First-principles data

When a VPt2/3C-SiC(110) Schottky contact is calculated with r2SCAN, the energy per unit interface area is 1.10 J/m².
When a TiCu/GaN(000-1) Schottky contact is calculated with r2SCAN, the energy per unit interface area is -0.51 J/m².
We ran r2SCAN on a CoGa3/c-BN(110) Schottky contact and found that its energy per unit interface area is 3.57 J/m².
When a Ti3Pd5/AlGaSb2(001) Schottky contact is calculated with r2SCAN, the energy per unit interface area is 0.07 J/m².
When a Hf2Pd/Ge(001) Schottky contact is calculated with r2SCAN, the energy per unit interface area is 0.40 J/m².
We ran r2SCAN on a VSb2/3C-SiC(110) Schottky contact and found that its energy per unit interface area is 1.85 J/m².
We ran r2SCAN on a NiSi2/Si(001) Schottky contact, with interfacial Sr and found that its energy per unit interface area is 0.43 J/m².
We ran r2SCAN on a Ti/AlN(000-1) Schottky contact and found that its energy per unit interface area is -0.97 J/m².
We ran r2SCAN on an Os/InAlP2(001) Schottky contact and found that its energy per unit interface area is 1.56 J/m².
When Be2Fe on ZnO(0001) is calculated with r2SCAN, the energy per unit interface area is -2.32 J/m².
When a Mo2C/SiGe(110) Schottky contact is calculated with r2SCAN, the energy per unit interface area is 1.09 J/m².
When TiPdGe on ZnO(0001) is calculated with r2SCAN, the energy per unit interface area is -1.36 J/m².